Calculations on the reaction Hf(NEtMe)4 → Hf(NEtMe)3* + NEtMe* (Hf(NEtMe)4 = tetrakis(ethylmethylamido)hafnium) at a full inhibitor layer of acetylacetone (enol) (bound by Hacac → C5H7O2* + ½ H2; 2.5 per nm²) on clean ruthenium (0001) surface (1.57 nm² cell) with r2SCAN+rVV10 (remark: the inhibitors move aside, over an unknown barrier) yield a QTAIM charge of the reacting Ru atom at the transition state of 0.16 e, a QTAIM charge of the reacting Hf atom at the transition state of 2.48 e and a QTAIM charge of the reacting N atom at the transition state of -1.11 e.